Computed values

According to r²SCAN+rVV10, the reaction Ca-O + HF → Ca-F + H-O of one molecule with one Ca-O bond in amorphous CaMgSi2O6 (at one 2.29 Å bond picked for a low transition state, with the attacked Ca bonded to 7 O, and the leaving O to 1 Si, 1 Mg and 1 Ca at angles of 93° and 143° to the bond, before the molecule comes) (remark: a learned potential made the glass) has a net Bader charge of the calcium atom under attack of 1.62 e and a Bader charge on the leaving O atom of -1.60 e.